compound	symmetry	system	functional	remark	result
transition state of the gas-phase ligand metathesis of WOF4 with Al(CH3)3 yielding WO(CH3)F3 and Al(CH3)2F	-	2-step reaction in the singlet state, step 2	ωB97X-D3(BJ)	-	imaginary frequency magnitude 60 cm⁻¹; q_Hirshfeld (first reactant fragment) -0.21 e
[Zn(C3H6NO2)(H2O)4]⁺ in aqueous solution	-	octahedral, singlet, ligand bound by 1 amine N and 1 carboxyl O; ligand, in any protonation state: L-alaninate	ωB97M-V/SMD//B3LYP-D4 with no outer waters	-	Wiberg bond order of the Zn–O(carboxyl) bond 0.13; Zn-N(amine) bond order (Wiberg) 0.16; minimum zinc–water Wiberg bond index 0.09; largest Wiberg index between zinc and any aqua ligand 0.11
Ir(CH2CHCH2)(CO)3* → Ir(CO)3* + CH2CHCH2* on Si-terminated IrSi(011) (lattice parameters b < a < c)	-	-	optB88-vdW//rev-vdW-DF2	the same calculation in rev-vdW-DF2 missed its lab check	activation energy from the adsorbed reactant 0.23 eV; apparent activation barrier, referenced to the gas-phase reactant -2.59 eV
dissociation of gaseous Sn(O2CH) into Sn and O2CH	-	-	r²SCAN-D4//ωB97X-D3(BJ)	not checked against measurements; an atom's spin-orbit lowering may be too small	dissociation energy at 0 K 3.94 eV
ZrO2(-111) (monoclinic, hydroxylated, bridging OH at 4.5 nm⁻²)	-	N atom (in C6H18N3Zr; bonded to 2 C and Zr, and to Zr of the surface; one of 2 alike) of the adsorbed product of the step O-H* + Zr(NMe2)4 → O-Zr(NMe2)3* + HNMe2, adsorbed at a surface density of 0.75 × 10¹⁴ per cm²	PBEsol ΔSCF on r²SCAN+rVV10 geometries	not checked against measurements; the product may have lower forms	change in N 1s binding energy from that of N bonded to 2 C and Zr in tetrakis(dimethylamino)zirconium vapour -0.24 eV
HfCp2Cl2 adsorbed on Si0.5Ge0.5(100)-(2×1), with one H on each dimer atom	-	coverage 0.82 per nm², intact	rev-vdW-DF2//r²SCAN+rVV10	not checked against measurements; one random arrangement of the alloy	adsorption energy (negative if bound) -0.55 eV
thermal ALD of NiSi on Ni/Si-terminated NiSi(111) from Ni(CO)4, then SiH2I2	-	doses: 10 Pa for 2 s then 100 Pa for 10 s, with 5 s purges	a mean-field microkinetic model on r²SCAN+rVV10//rev-vdW-DF2 (worse than guessing on published processes)	this model missed its lab check; growth from the precursor alone may be false; the model has no sink for the precursor's carbon, so any that stays limits growth; some by-products' volatility is assumed; self-limited growth, off the film's composition; the amount may depend on the film's assumed reach	net Ni growth per cycle at 300 °C 11 atoms/nm²; net Si growth per cycle at 300 °C 22 atoms/nm²
Co(0001) slab carrying a complete H adlayer in the fcc hollows	-	H2 adsorbed, 0.84 nm² surface unit cell	RPBE//r²SCAN+rVV10	not checked against measurements	ΔE_ads for the molecularly adsorbed state (negative = stable) 0.02 eV
the gas-phase reaction MoO2Br2 + Si(OH)(OSiH3)3 → MoO2(OSi(OSiH3)3)Br + HBr	-	second reactant: a molecular model of a lone silanol; surface modeled: silica	transition-state theory with Eckart tunneling on r²SCAN-D4//ωB97X-D3(BJ)	not checked against measurements	common logarithm of the high-pressure limiting rate coefficient in cm³ molecule⁻¹ s⁻¹ at 100 °C -21.2; common logarithm of the high-pressure limiting rate coefficient in cm³ molecule⁻¹ s⁻¹ at 200 °C -20.4; common logarithm of the high-pressure limiting rate coefficient in cm³ molecule⁻¹ s⁻¹ at 300 °C -19.8; common logarithm of the high-pressure limiting rate coefficient in cm³ molecule⁻¹ s⁻¹ at 400 °C -19.4
S solutes at the symmetric Σ3 (111)[1-10] tilt boundary in bcc Mo	-	interstitial occupancy, solute areal density of 1.45×10¹⁴ cm⁻²	r2SCAN	-	d_min(S-Mo) 2.23 angstrom; net atomic charge of the S solute from Bader analysis -1.18 e; change in grain boundary normal expansion with respect to the clean boundary 0.19 angstrom
alpha-quartz SiO2	P3221	B on Si's site, charge -1, C2 symmetry, local vibrational mode: the 2nd highest of 2, in a phonon gap	r2SCAN	may lie within the host's longitudinal optical band	fractional contribution to the mode's kinetic energy from the smaller contributor of 2 oxygen atoms 1.48 Å from the defect's boron 0.02; polar angle θ of the displacement relative to c (defect B) 89 degrees
gaseous Al(CH3O)(CH3)Cl	-	-	ωB97X-D3(BJ)	-	μ 1.05 D
gas-phase reaction Ti(N(CH3)2)4 → TiH(N(CH3)2)3 + CH3NCH2	-	-	ωB97M(2)//PBE0-D3(BJ)	the same calculation in ωB97M-V missed its lab check on main-group barriers	Eyring activation enthalpy at 298 K (single step) 197.1 kJ/mol
gas-phase dissociative ionization e⁻ + APTES → CH3CH2OSi(CH2CH2CH2)(OCH2CH3)2⁺ (rearranged) + NH2 + 2 e⁻	-	parent molecule: (3-aminopropyl)triethoxysilane	PBE0-D3(BJ)//ωB97X-D3(BJ)	not checked against measurements	thermochemical threshold Eth(0 K) 9.06 eV
one Zr atom on free-standing graphene with a six-atom hole (one ring) whose 6 rim atoms each carry one H	-	-	rev-vdW-DF2 on r²SCAN+rVV10 geometries	not checked against measurements	cross-layer diffusion barrier starting at the landing site 0.81 eV
amorphous HfO2 surface with an OH density of 6.7 nm⁻²	-	H2 adsorbed on a full inhibitor layer of butanethiol (bound by BuSH + OH* → C4H9S* + H2O; 3.3 per nm²), 1.19 nm² surface unit cell	HSE06-D3(BJ)//r²SCAN+rVV10	r2SCAN+rVV10 missed its lab check on layers' densities and losses; one patch of a glass that a learned potential made	ΔE_ads for the molecularly adsorbed state (negative = stable) -0.02 eV
fluorine substituting for oxygen in amorphous indium gallium zinc oxide (In:Ga:Zn = 2:1:3)	-	at the oxygen site with four indium nearest neighbours at 2.15, 2.18, 2.22 and 2.28 Å prior to defect formation	r2SCAN	a learned potential made the glass; not checked against measurements; one site in one model; in a larger cell the conduction band may take its electrons; includes a lasting rearrangement of the glass	trap depth Ec − Et (+1/−1) -1.33 eV
Ni(PF3) surface species on a NiSi2(111) slab with silicon termination	-	-	rev-vdW-DF2	-	net charge of the adsorbed species by Bader analysis -0.21 e; Δφ on adsorption at 1.15 nm² per adsorbate 0.15 eV; highest-frequency harmonic mode of the adsorbate 827 cm⁻¹
the gas-phase reaction GaH2(NEtMe) → GaH3 + MeN=CHMe	-	-	CCSD(T)//PBE0-D3(BJ)	not checked against measurements	ΔH_rxn at 298 K 130.8 kJ/mol
gas-phase dissociation YCl2(NHMe) → YCl2 + NHMe	-	-	ωB97M-V//ωB97X-D3(BJ)	not checked against measurements	dissociation energy at 0 K 4.04 eV
Si	Fd-3m	cleavage fracture on a (111) plane decorated with Sb_Si substitutional defects, antimony sheet concentration 1.95/nm², equivalent to 1 in every 4 primitive planar cells, neutral supercell, split at an interlayer distance of 2.36 Å	r2SCAN	not checked against measurements	change in rigid work of separation per Sb atom relative to the pure crystal -1.63 eV; theoretical cohesive strength for rigid-block separation 19.0 GPa; relative change in cohesive strength (peak traction) vs. the pure crystal -14.5 %
a-In–Ga–Zn–O with cation ratio In:Ga:Zn = 3:1:1	-	O atom (bonded to 3 In and 1 Ga; 2.99 Å from the defect) at an O vacancy (charge +2; the missing O was bonded to 2 In and 2 Zn; nearest metals Zn at 2.2 Å, Zn at 2.7 Å, In at 2.9 Å, Ga at 3.1 Å and Ga at 3.1 Å)	LAK on r²SCAN geometries	such values missed their lab check; a learned potential made the glass	¹⁷O NMR quadrupolar coupling parameter C_Q -2.32 MHz
the gas-phase abstraction Ru(dmbd)(CO)3 + CH3 → Ru(CH3C(CH2)C(CH2)CH2)(CO)3 + CH4	-	dmbd: 2,3-dimethylbutadiene	ωB97M-V//ωB97X-D3(BJ)	this method missed its lab check on transition metals' reaction enthalpies	ΔrH(298 K) -48.2 kJ/mol; Gibbs free energy of reaction at 100 °C and 1 bar -47.3 kJ/mol; Gibbs free energy of reaction at 200 °C and 1 bar -47.0 kJ/mol; Gibbs free energy of reaction at 300 °C and 1 bar -46.7 kJ/mol; Gibbs free energy of reaction at 400 °C and 1 bar -46.3 kJ/mol
one tin atom on free-standing monolayer 1H-MoS2 with oxygen in place of one sulfur of the upper face	-	-	RPBE on r²SCAN+rVV10 geometries	not checked against measurements; assumes that the spin changes freely	top-to-bottom penetration barrier (Eb) from the as-landed adsorbed state 5.97 eV; energy barrier for penetration through the sheet from below, measured from the landing site 6.00 eV
an adlayer of atomic P on Ru/Si-terminated CsCl-type RuSi(110)	-	0.97 nm² cell	optB88-vdW//rev-vdW-DF2	not checked against measurements	E_form per adsorbate (mean, 16.5 nm⁻², reference states PH3(g), H2(g)) -0.36 eV
gaseous Co(MeCp)2	-	name: bis(methylcyclopentadienyl)cobalt	ωB97X-D3(BJ)	-	distance from the Co centre to the nearest ligand C atom 2.081 angstrom; longest centre–ligand distance r_max(Co–C) 2.138 angstrom; MeCp-Co-MeCp angle 179 degrees
AsGa	F-43m	aluminum on a gallium site at an antiphase domain boundary lying on (110), after lateral translation from the ideal structure, q = 0, ΔE = E(defect at fault) − E(defect in bulk)	PBEsol on rescaled r²SCAN geometries (VASP)	not checked against measurements	segregation energy at a site with 1 gallium and 3 arsenic neighbours, 0.9 Å from the fault centre 0.235 eV; segregation energy at a site with 4 arsenic neighbours, 3.0 Å from the fault centre 0.010 eV; segregation energy at a site with 4 arsenic neighbours, 5.0 Å from the fault centre 0.003 eV
amorphous In-Ga-Zn oxide (In:Ga:Zn = 2:1:1)	-	O atom (bonded to 1 In, 1 Ga and 1 Zn; 3.40 Å from the defect) at an O vacancy holding one H (charge -1; as H on metal; the missing O was bonded to 1 In, 1 Ga and 1 Zn; nearest metals In at 2.2 Å, In at 2.6 Å, Ga at 3.3 Å, Zn at 3.6 Å and Ga at 3.8 Å)	LAK on r²SCAN geometries	such values missed their lab check; a learned potential made the glass; it may ionize in a larger cell; metals trap two of the electrons, and in HSE06 such forms are almost never as stable as charge +1; includes a lasting rearrangement of the glass	¹⁷O NMR quadrupolar coupling parameter C_Q 3.65 MHz
gas-phase reaction CH3CH2SH + cyclo[OSiH2OSiH2OSiH2OSiH2] → CH3CH2SSiH2OSiH2OSiH2OSiH2OH	-	second reactant: a molecular model of a siloxane ring of four Si; surface modeled: silica	r²SCAN-D4//ωB97X-D3(BJ)	not checked against measurements	activation enthalpy at 298 K relative to the separated reactants on the singlet surface 114.6 kJ/mol
amorphous TiO2 surface with an OH density of 4.1 nm⁻²	-	reaction O-H* + MoCl5 → O-MoCl4* + HCl at a full inhibitor layer of trimethoxy(propyl)silane (bound by Si(nPr)(OMe)3 + H* → SiC5H13O2* + CH4O; 2.0 per nm²), surface cell area 1.46 nm², p = 10 Pa	transition-state theory on optB88-vdW//r²SCAN+rVV10	not checked against measurements; from a constrained structure, not a true saddle; one patch of a glass that a learned potential made; with estimated vibrations	Arrhenius parameter Ea for the rate constant from the adsorbed state at 400 °C 0.80 eV; base-10 logarithm of the unimolecular rate constant from the adsorbed state in s⁻¹ at 400 °C 5.2; log10 of the reaction probability at 400 °C -5.2
CH3C(CH)CHC(CH2)CH2/Ru(10-15) adsorption system	-	-	rev-vdW-DF2	-	d(C_ads–Ru_surf), shortest 2.08 angstrom; largest C-C bond length inside the adsorbate 1.50 angstrom
amorphous SiBCN with 8% H (modelled as Si28B24N54C8H10)	-	reaction Si-N + HF → Si-F + H-N of one molecule with one Si-N bond, at one 1.78 Å bond picked as typical, with the attacked Si bonded to 4 N, and the leaving N to 3 Si at angles of 111° and 122° to the bond, with the molecule beside it, before it reacts	r²SCAN+rVV10	the glass is a bond-switching model	r(Si_attacked–N_leaving) 1.80 angstrom; distance from the molecule-derived F to the attacked Si site 3.05 angstrom; r(F_mol···H_transferred) 1.05 angstrom; N···H distance (leaving atom to transferred atom) 2.99 angstrom